Calculated properties

crystal & symmetry & case & measured & method & remark & result \\
\hline
Ca$_{3}$PbF$_{8}$ & #123 & - & - & PBE & - & hole eff. mass (directional harmonic avg.) 3.103 mₑ; polycrystalline shear modulus in the Voigt-Reuss-Hill approximation 32.28 GPa; E$_{VRH}$ 84.51 GPa; single-crystal elastic constant C11 110.4 GPa; single-crystal elastic constant C12 62.68 GPa \\
PdNaPSe4 & I4/mcm, #140 & -1.5% biaxial strain in the (100) plane & - & PBEsol & - & CBM effective mass 0.36 mₑ \\
Al$_{6}$SiGe & #187 & uniaxial strain ε = -1.5% along [1$\bar{1}$00] & - & PET-OMAD-S (machine-learned potential) & - & elastic strain energy 0.586 meV/atom; σ$_{uniaxial}$ (tensile > 0) -0.821 GPa \\
TiVGe$_{2}$ & #166 & - & - & PET-MAD-S 1.6 (machine-learned potential) & - & lowest optical phonon frequency at Γ (imaginary shown as negative) 203.2 1/cm \\
TaWMo2P4 & Pmm2 & - & - & r²SCAN & - & maximum distance from Mo to its first-shell neighbors 2.483 Å \\
InAl$_{2}$GaO$_{6}$ & #146 & +1% (0001) biaxial strain & - & BLYP+D3(BJ) & - & average ε$_{∞}$ 4.025; n$_{∞}$ (orientational average) 2.006; birefringence Δn (n$_{e}$ − n$_{o}$) -0.059 \\
AlGa$_{3}$O$_{6}$ & #146 & +1.6% (10$\bar{1}$0) biaxial strain & - & PET-OMAD-S (machine-learned potential) & - & atomic volume 9.6 Å³/atom \\
Mg$_{3}$CdZn$_{2}$O$_{6}$ & #8 & -1% (001) biaxial strain & - & PBEsol & - & atomic volume 12.5 Å³/atom \\
Si$_{7}$C & #12 & under biaxial strain of +2.25% in the (001) plane, other dimensions fixed & - & PBEsol & - & computed energy gap 0.00 eV \\
InP & - & +1.5% (001) biaxial strain & unstrained InP (zinc blende, F-43m): band gap = 1.34 eV (300 K) & PBEsol0 & - & computed smallest direct gap 1.749 eV \\
CaSO$_{4}$ & #216 & under uniaxial strain of +2% in the [111] direction, other dimensions fixed & - & PBE & doubtful & hole eff. mass (directional harmonic avg.) 4.048 mₑ \\
Fe$_{4}$Co$_{5}$Ni & #123 & - & - & r²SCAN & - & total magnetic moment per atom 2.12 μB per atom \\